Simulation summary

MACE-MPA-0 (machine-learned potential) run on Ti2Nb2CrN5 in R-3m, R-3m order with 14% unlike pairs finished: atomic volume = 9.9 Å3/atom
HSE06 run on Ru3In2B2 in Cmmm finished: computed bandgap = 0.00 eV
SevenNet-0 (machine-learned potential) run on HgBe4S5 in I-4 finished: atomic volume = 16.4 Å3/atom
HSE06 run on Cu2Ni3Sn2 in Cm finished: DOS within ~0.2 eV of E_F = 0.443 states/eV per atom